Iridium substituting for scandium in cubic Sc2O3 (Ia-3) (on the 8a site with 6 O neighbours at a mean 2.12 Å) was studied in HSE06 hybrid DFT, where its r_min(Ir–O), charge state q = 0 equals 2.09 Å, its off-center distance of the Ir dopant, charge state 0 equals 0.01 Å, its r_min(Ir–O), charge state q = -1 equals 2.12 Å, its off-center distance of the Ir dopant, charge state -1 equals 0.00 Å, its r_min(Ir–O), charge state q = -3 equals 1.97 Å and its off-center distance of the Ir dopant, charge state -3 equals 1.19 Å.
Within DD-RSH-CAM, iridium substituting for aluminum in Y3Al5O12 garnet (on the 16a site with 6 O neighbours at a mean 1.92 Å) is found to have a r_min(Ir–O), charge state q = 0 of 2.05 Å, an off-center distance of the Ir dopant, charge state 0 of 0.00 Å, a r_min(Ir–O), charge state q = -1 of 2.10 Å, an off-center distance of the Ir dopant, charge state -1 of 0.00 Å, a r_min(Ir–O), charge state q = -4 of 2.00 Å and an off-center distance of the Ir dopant, charge state -4 of 1.20 Å.
Within r2SCAN meta-GGA, iridium substituting for titanium in tetragonal perovskite PbTiO3 is found to have a r_min(Ir–O), charge state q = +2 of 1.83 Å, an off-center distance of the Ir dopant, charge state +2 of 0.35 Å, a r_min(Ir–O), charge state q = +1 of 1.81 Å, an off-center distance of the Ir dopant, charge state +1 of 0.33 Å, a r_min(Ir–O), charge state q = 0 of 1.91 Å and an off-center distance of the Ir dopant, charge state 0 of 0.33 Å.
Ir on Ba's site in tetragonal BaTiO3 (P4mm) was studied in r2SCAN meta-GGA (remark: the perfect host is probably unstable at 0 K), where its r_min(Ir–O), charge state q = -1 equals 2.06 Å and its off-center distance of the Ir dopant, charge state -1 equals 1.67 Å.
Iridium substituting for silicon in Hf1 O4 Si1 (I41/amd) was studied in HSE06 hybrid DFT, where its r_min(Ir–O), charge state q = -5 equals 1.96 Å and its off-center distance of the Ir dopant, charge state -5 equals 0.78 Å.